{"compound": "RuV2", "space_group": "P4/mmm", "method": "DFT-r2SCAN", "energy of formation [eV per atom]": -0.33}
{"compound": "LiNa3Se2", "space_group": "P-4m2", "method": "DFT-PBEsol", "bulk modulus [GPa]": 27}
{"compound": "LaSr2AgSe4", "space_group": "P2/m", "method": "r2SCAN+SOC", "mean electron mass [electron masses]": 0.51}
{"compound": "Ni2CuPt3Nb6", "space_group": "C2/m", "method": "DFT-PBEsol", "volume [Å³ per atom]": 15.0}
{"compound": "Sc6Ga2N", "space_group": "Fm-3m", "method": "DFT-PBEsol", "density of states within about 0.2 eV of the Fermi level [states/eV per atom]": 0.808, "shear modulus (Hill average) [GPa]": 58.74, "Young's modulus (Hill average) [GPa]": 143.4, "elastic constant C11 [GPa]": 148.5, "elastic constant C12 [GPa]": 54.09, "elastic constant C44 [GPa]": 67.97}
{"compound": "VSbO5", "space_group": "C2/c", "method": "DFT-HSE06", "lattice constant a [Å]": 7.204, "lattice constant b [Å]": 8.548, "lattice constant c [Å]": 7.229, "density [g/cm³]": 4.151, "mean distance to the nearest neighbour [Å]": 1.755, "β of the conventional cell [°]": 114.7}
{"compound": "Ti2W3NbC3", "space_group": "P3m1", "method": "PET-MAD-S 1.6 (machine-learned potential)", "energy of formation [eV per atom]": -0.45}
{"compound": "Rb2NaBaF6", "space_group": "Fm-3m", "method": "DFT-PBEsol", "remark": "doubtful: the average over energy may be far from the value at the Fermi level itself, and can even change the other way", "density of states within about 0.2 eV of the Fermi level [states/eV per atom]": 1.231}
{"compound": "Ga2In4As3Sb3", "space_group": "P3m1", "system": "+1% uniaxial strain along [1-100], other dimensions held", "method": "DFT-PBEsol", "calculated band gap [eV]": 0.00}
{"compound": "MnCd2S3", "space_group": "P6_3mc", "system": "+2% biaxial strain in the (11-20) plane", "method": "DFT-PBEsol", "remark": "not the ground state", "largest spin moment on one atom [μB]": 4.266, "energy relative to the unstrained cell [meV/atom]": 4.770, "mean in-plane stress, positive in tension [GPa]": 1.662}
{"compound": "Sc4SnN2Se", "space_group": "P-6m2", "method": "DFT-PBEsol", "remark": "without LO-TO splitting", "top optical phonon [cm⁻¹]": 459}
{"compound": "Ag2Y2Se3S", "space_group": "Cm", "method": "revTPSS", "remark": "doubtful: it includes the strain energy of another functional's geometry", "energy of mixing from YAgS2 and YAgSe2 in the C2/m structure [meV/atom]": 4.103}
{"compound": "Ga2SSe2", "space_group": "Imm2", "method": "DFT-HSE06", "calculated band gap [eV]": 2.43}
{"compound": "AuCsTe3", "space_group": "C2/c", "method": "DFT-PBEsol", "elastic Debye temperature [K]": 111.8}
{"compound": "AlMo2C", "space_group": "R-3m", "method": "PET-OMat-S (machine-learned potential)", "lowest optical phonon at the zone centre (negative if imaginary) [cm⁻¹]": 138.3}
{"compound": "AuAsO2", "space_group": "P2_1/m", "system": "+1.6% biaxial strain in the (001) plane", "method": "DD-RSH-CAM", "calculated smallest direct gap [eV]": 3.281}
{"compound": "Ba2AgAuO4", "space_group": "C2/m", "method": "SevenNet-l3i5 (machine-learned potential)", "elastic Debye temperature [K]": 223.9}
{"compound": "CsRbO", "space_group": "F-43m", "method": "DFT-PBEsol", "calculated band gap [eV]": 1.60}
{"compound": "Ca4SnN4", "space_group": "P-1", "method": "DFT-PBEsol", "remark": "without LO-TO splitting", "top optical phonon [cm⁻¹]": 620}
{"compound": "Ga5InPAs5", "space_group": "Pmm2", "method": "DFT-r2SCAN", "remark": "without LO-TO splitting", "top optical phonon [cm⁻¹]": 351}
{"compound": "PtPdTiTe3Se3", "space_group": "R3", "method": "vdW-DF3-opt2", "remark": "doubtful: it relaxed to a cell whose proportions differ from the given one's by over 8%", "volume [Å³ per atom]": 23.8}
{"compound": "Cd4PbSe5", "space_group": "Imm2", "method": "LMBJ", "hole mass (harmonic mean over directions) [m_e]": 2.184}
{"compound": "Sn2PtPd", "space_group": "Pmn2_1", "method": "DFT (LDA)", "remark": "doubtful: it includes the strain energy of another functional's geometry", "energy of formation [eV per atom]": -0.58}
{"compound": "MgGeN2", "space_group": "P3m1", "method": "AM05", "volume [Å³ per atom]": 12.0}